First-principles data

Y2SbTe (space group R-3m) by SCAN → calculated band gap 0.00 eV